DFT results

## ordered Sr0.5Ca0.5Se2 (P4/nbm, tetragonal)
PET-OMAD-S (machine-learned potential) results
elastic stiffness constant C44: 26.12 GPa
polycrystalline Poisson's ratio ν (Hill average): 0.263
polycrystalline P-wave velocity: 4.131 km s⁻¹
v_t (polycrystal): 2.344 km s⁻¹
elastic Debye temperature θ_D: 265.3 K

## Mn-Zn-Ga compound Mn2ZnGa (P4/mmm, tetragonal)
PET-OMat-S (machine-learned potential) results
elastic stiffness constant C44: 90.48 GPa
polycrystalline Poisson's ratio ν (Hill average): 0.227
polycrystalline P-wave velocity: 4.891 km s⁻¹
v_t (polycrystal): 2.905 km s⁻¹
elastic Debye temperature θ_D: 402.2 K

## Mg-Pd-Pt compound MgPd4Pt4 (I4/mmm, tetragonal)
EAM (force field) results
elastic stiffness constant C44: 74.98 GPa
polycrystalline Poisson's ratio ν (Hill average): 0.390
polycrystalline P-wave velocity: 4.436 km s⁻¹
v_t (polycrystal): 1.881 km s⁻¹
elastic Debye temperature θ_D: 256.4 K

## KBaMo6Se6 (potassium barium molybdenum selenide) (P-6, hexagonal)
PET-OMAD-S (machine-learned potential) results
elastic stiffness constant C44: 24.93 GPa
polycrystalline Poisson's ratio ν (Hill average): 0.229
polycrystalline P-wave velocity: 3.544 km s⁻¹
v_t (polycrystal): 2.100 km s⁻¹
elastic Debye temperature θ_D: 247.1 K

## Fr2PdF6 (francium palladium fluoride) (Fm-3m, cubic)
r2SCAN results
elastic stiffness constant C44: 6.70 GPa
polycrystalline Poisson's ratio ν (Hill average): 0.336
polycrystalline P-wave velocity: 2.159 km s⁻¹
v_t (polycrystal): 1.074 km s⁻¹
elastic Debye temperature θ_D: 129.1 K

## SrRu2O6 (P-31m)
SOGGA11 results
elastic stiffness constant C44: 18.49 GPa
polycrystalline Poisson's ratio ν (Hill average): 0.327
polycrystalline P-wave velocity: 5.108 km s⁻¹
v_t (polycrystal): 2.590 km s⁻¹
elastic Debye temperature θ_D: 353.9 K

## Be2Hg3Se2Te3 (R3m, rhombohedral)
PET-OMat-S (machine-learned potential) results
elastic stiffness constant C44: 17.27 GPa
polycrystalline Poisson's ratio ν (Hill average): 0.343
polycrystalline P-wave velocity: 3.003 km s⁻¹
v_t (polycrystal): 1.470 km s⁻¹
elastic Debye temperature θ_D: 160.8 K

## CsNa2OCl (P4/mbm, tetragonal)
MACE-MPA-0 (machine-learned potential) results
elastic stiffness constant C44: 7.09 GPa
Γ-point frequency of the computational cell's topmost phonon branch: 311.1 cm⁻¹
polycrystalline Poisson's ratio ν (Hill average): 0.294
polycrystalline P-wave velocity: 4.013 km s⁻¹
v_t (polycrystal): 2.166 km s⁻¹
elastic Debye temperature θ_D: 244.0 K

## Ta3TiC2Pb2 (P3m1, trigonal)
PET-OMat-S (machine-learned potential) results
elastic stiffness constant C44: 54.41 GPa
polycrystalline Poisson's ratio ν (Hill average): 0.312
polycrystalline P-wave velocity: 3.975 km s⁻¹
v_t (polycrystal): 2.078 km s⁻¹
elastic Debye temperature θ_D: 272.4 K

## U-Ni-Sn compound UNi2Sn (Fm-3m, cubic)
r2SCAN results
elastic stiffness constant C44: 43.93 GPa
polycrystalline Poisson's ratio ν (Hill average): 0.347
polycrystalline P-wave velocity: 4.377 km s⁻¹
v_t (polycrystal): 2.120 km s⁻¹
elastic Debye temperature θ_D: 278.3 K

## Ag-Pd-Au-In compound AgPdAu2In (P3m1, trigonal)
PET-OMat-S (machine-learned potential) results
elastic stiffness constant C44: 7.08 GPa
Γ-point frequency of the computational cell's topmost phonon branch: 172.7 cm⁻¹
polycrystalline Poisson's ratio ν (Hill average): 0.444
polycrystalline P-wave velocity: 3.054 km s⁻¹
v_t (polycrystal): 0.972 km s⁻¹
elastic Debye temperature θ_D: 121.2 K

## vanadium phosphide (VP) (I4_1md, tetragonal)
GAM results
elastic stiffness constant C44: 148.4 GPa
polycrystalline Poisson's ratio ν (Hill average): 0.224
polycrystalline P-wave velocity: 8.247 km s⁻¹
v_t (polycrystal): 4.918 km s⁻¹
elastic Debye temperature θ_D: 708.9 K

## Hg8Se3Te5 (P3m1)
Stillinger-Weber (force field) results
elastic stiffness constant C44: 14.13 GPa
polycrystalline Poisson's ratio ν (Hill average): 0.345
polycrystalline P-wave velocity: 2.850 km s⁻¹
v_t (polycrystal): 1.386 km s⁻¹
elastic Debye temperature θ_D: 146.7 K

## Mn2PtNi9 (P4/mmm)
MACE-MPA-0 (machine-learned potential) results
elastic stiffness constant C44: 123.1 GPa
polycrystalline Poisson's ratio ν (Hill average): 0.289
polycrystalline P-wave velocity: 5.707 km s⁻¹
v_t (polycrystal): 3.110 km s⁻¹
elastic Debye temperature θ_D: 454.9 K

## Ni-Pt-Al compound Ni2PtAl3 (P3m1, trigonal)
MACE-MPA-0 (machine-learned potential) results
elastic stiffness constant C44: 55.17 GPa
polycrystalline Poisson's ratio ν (Hill average): 0.339
polycrystalline P-wave velocity: 5.094 km s⁻¹
v_t (polycrystal): 2.514 km s⁻¹
elastic Debye temperature θ_D: 350.9 K

## Mg3CoAu2 (P4/mmm)
PET-OMat-S (machine-learned potential) results
elastic stiffness constant C44: 54.82 GPa
polycrystalline Poisson's ratio ν (Hill average): 0.333
polycrystalline P-wave velocity: 3.779 km s⁻¹
v_t (polycrystal): 1.892 km s⁻¹
elastic Debye temperature θ_D: 247.7 K

## ordered AlP0.2Sb0.8 (I-4, tetragonal)
PET-MAD-S 1.6 (machine-learned potential) results
elastic stiffness constant C44: 41.08 GPa
polycrystalline Poisson's ratio ν (Hill average): 0.263
Vickers hardness (empirical model): 4.730 GPa
polycrystalline P-wave velocity: 4.966 km s⁻¹
v_t (polycrystal): 2.815 km s⁻¹
elastic Debye temperature θ_D: 309.0 K

## ordered Hg0.4Cd0.6S0.6Te0.4 (R3m, rhombohedral)
PBEsol results
elastic stiffness constant C44: 12.09 GPa
polycrystalline Poisson's ratio ν (Hill average): 0.368
polycrystalline P-wave velocity: 3.308 km s⁻¹
v_t (polycrystal): 1.511 km s⁻¹
elastic Debye temperature θ_D: 166.1 K

## BaNi4O7 (barium nickel oxide) (P6_3/m, hexagonal)
SevenNet-0 (machine-learned potential) results
elastic stiffness constant C44: 28.98 GPa
polycrystalline Poisson's ratio ν (Hill average): 0.341
polycrystalline P-wave velocity: 4.545 km s⁻¹
v_t (polycrystal): 2.233 km s⁻¹
elastic Debye temperature θ_D: 320.8 K

## CdZn2Te3 (cadmium zinc telluride) (P3m1, trigonal)
Stillinger-Weber (force field) results
elastic stiffness constant C44: 17.09 GPa
polycrystalline Poisson's ratio ν (Hill average): 0.318
polycrystalline P-wave velocity: 3.667 km s⁻¹
v_t (polycrystal): 1.895 km s⁻¹
elastic Debye temperature θ_D: 202.9 K

## SnGe9Si2 (P-4m2, tetragonal)
GFN1-xTB (tight binding) results
elastic stiffness constant C44: 37.62 GPa
polycrystalline Poisson's ratio ν (Hill average): 0.303
Vickers hardness (empirical model): 4.721 GPa
polycrystalline P-wave velocity: 4.862 km s⁻¹
v_t (polycrystal): 2.585 km s⁻¹
elastic Debye temperature θ_D: 296.1 K

## CaPbTe2 (calcium lead telluride) (P4/mmm, tetragonal), lattice parameters set to CaSnTe2 values
HSE06 results
elastic stiffness constant C44: 14.68 GPa
polycrystalline Poisson's ratio ν (Hill average): 0.267
polycrystalline P-wave velocity: 3.599 km s⁻¹
v_t (polycrystal): 2.029 km s⁻¹
elastic Debye temperature θ_D: 210.7 K

## Ba2Pd6SiAs (R-3m, rhombohedral)
PET-OMat-S (machine-learned potential) results
elastic stiffness constant C44: 20.31 GPa
polycrystalline Poisson's ratio ν (Hill average): 0.373
polycrystalline P-wave velocity: 3.844 km s⁻¹
v_t (polycrystal): 1.728 km s⁻¹
elastic Debye temperature θ_D: 207.4 K

## Ca-Al-Bi compound CaAl2Bi2 (P6_3/mmc, hexagonal)
MACE-MPA-0 (machine-learned potential) results
elastic stiffness constant C44: 20.16 GPa
polycrystalline Poisson's ratio ν (Hill average): 0.290
polycrystalline P-wave velocity: 3.412 km s⁻¹
v_t (polycrystal): 1.854 km s⁻¹
elastic Debye temperature θ_D: 196.4 K